crystal, space group, theory, result
MoTi, No. 65, r2SCAN, average QTAIM atomic volume of Ti 11.3 Å^3; average QTAIM atomic volume of Mo 20.3 Å^3
Nb₃CsSBr₇, No. 14, r2SCAN+rVV10, average Bader charge of Cs 0.85 e; average Bader charge of Nb 1.45 e; average Bader charge of S -1.09 e; average Bader charge of Br -0.59 e
Na2Au2P2S6, C2, r2SCAN, V_zz(Na) 0.27 ×10²¹ V/m²; asymmetry parameter η of the Na EFG tensor 0.96; Na quadrupolar coupling constant C_Q (absolute value) 0.679 MHz; highest ν_NQR(Na) 0.388 MHz; V_zz(P) -1.95 ×10²¹ V/m²; asymmetry parameter η of the P EFG tensor 0.50
Rb₂SiTe₃, No. 12, r2SCAN+rVV10 shifted to the HSE06 gap, computed absorption threshold measured from the band-gap energy 0.64 eV; direct absorption onset at α = 10 μm⁻¹ 3.19 eV; direct absorption coefficient at 589 nm 0.88 per μm; theoretical maximum power conversion efficiency of a 0.5 μm thick solar cell from direct absorption 14.2 %
IrRh₄Mg, No. 12, r2SCAN, orbital-resolved DOS at E_F for Rh 4d (eV⁻¹ per Rh atom) 1.59; orbital-resolved DOS at E_F for Ir 5d (eV⁻¹ per Ir atom) 1.05
MnPd6Te, P4/mmm, r2SCAN, modulus of rigidity (G) 42.6 GPa; modulus of elasticity 117 GPa; Poisson's coefficient ν 0.37; mass density 10.8 g/cm³; inverse volume compressibility 154 GPa; elastic anisotropy (universal index) 0.78
AgRhYCa, No. 99, r2SCAN, unscreened free-electron (Drude) plasma energy 4.91 eV; minimum Drude plasma frequency over polarization directions 4.65 eV; lowest-energy plasmon 10.96 eV; Q_LSP (−ε′/ε″) at 633 nm 0.70; solar absorptivity of the opaque material 37 %; daylight transmittance of a 10 nm film 44 %
AuAgSb₄, No. 14, r2SCAN+rVV10, unscreened free-electron (Drude) plasma energy 4.63 eV; minimum Drude plasma frequency over polarization directions 4.53 eV; lowest-energy plasmon 15.14 eV; Q_LSP (−ε′/ε″) at 633 nm 0.31; solar absorptivity of the opaque material 34 %; daylight transmittance of a 10 nm film 15 %
InCuSr, No. 11, r2SCAN, interband contribution to ε_2 at 3 eV 8.8; interband contribution to ε_2 at 5 eV 3.8
MoNbTa₁₄, No. 65, r2SCAN, intraband plasma frequency 6.51 eV; root-mean-square Fermi velocity 5.12 ×10⁵ m/s; figure of merit ρ_0λ 6.33 ×10⁻¹⁶ Ω m²; minimum plasma energy ħω_p 5.36 eV; largest intraband plasma frequency 7.90 eV; product of bulk resistivity and mean free path (ρ_0λ) along the optimal axis 4.36 ×10⁻¹⁶ Ω m²
VTi₂C₂, No. 12, r2SCAN, intraband plasma frequency 2.60 eV; root-mean-square Fermi velocity 2.84 ×10⁵ m/s; figure of merit ρ_0λ 22.0 ×10⁻¹⁶ Ω m²; minimum plasma energy ħω_p 2.07 eV; largest intraband plasma frequency 3.13 eV; product of bulk resistivity and mean free path (ρ_0λ) along the optimal axis 17.8 ×10⁻¹⁶ Ω m²
YLa₃Se₆, No. 14, r2SCAN+rVV10, "effective hole mass along a direction tilted 6° from the normal to the a–b plane 0.30 m_0; m* of holes at 6° from the a-axis 1.6 m_0; b-axis hole mass m_h,b 2.1 m_0"
ZrFe5, P6/mmm, r2SCAN, σ_abs/V for a small spherical nanoparticle in water at λ = 400–700 nm 14 μm²/μm³; σ_abs/V for a small spherical nanoparticle in water at λ = 700–1350 nm 4.2 μm²/μm³
Sn₄Sr, No. 63, r2SCAN, reflectance at 450 nm 71 %; reflectance at 550 nm 75 %; reflectance at 633 nm 77 %; reflectance at 650 nm 77 %
HgAgCsTe₂, No. 12, r2SCAN+rVV10, number of 5s electrons per tellurium atom in filled states 1.9; centre of gravity of the occupied Te 5s states with respect to the top of the valence band -11.20 eV; number of 5p electrons per tellurium atom in filled states 4.9; centre of gravity of the occupied Te 5p states with respect to the top of the valence band -2.34 eV
Cs3Rb2UO6, C2/m, r2SCAN, orbital-resolved DOS at E_F for U 6d (eV⁻¹ per U atom) 0.001; orbital-resolved DOS at E_F for U 5f (eV⁻¹ per U atom) 0.23; orbital-resolved DOS at E_F for O 2p (eV⁻¹ per O atom) 0.39